## zinc-blende InAs [F-43m], F on As's site, neutral, F relaxed off the site, like an interstitial beside a vacancy
GGA-PBEsol results
remark: the host's gap nearly or wholly closes in this functional; rough, as an atom is too loosely held to be harmonic
F–In stretching force constant for the 2 nearest In atoms among the neighbors of F and of its initial site: 3.0 eV/Å²
F–In stretching force constant for the 3rd to 4th nearest In among the neighbors of F and of its initial site: -0.2 eV/Å²